DFT results

amorphous InGaZnO₄ cooled from the melt at 3 K/ps, H atom (neighbours Ga at 1.68 Å (which has 4 O), Ga at 1.93 Å (3 O); nearest O at 2.58 and 2.60 Å) at an O vacancy holding one H (charge 0; as H on metal; the missing O was bonded to 3 Ga; nearest metals Ga at 1.7 Å, Ga at 1.9 Å, Ga at 2.2 Å, Ga at 3.0 Å and Zn at 3.4 Å) | HSE06 on r²SCAN geometries (remark: a learned potential made the glass; this form is never the stable one in HSE06) | atomic s spin population ρs in the PAW sphere 0.040 electrons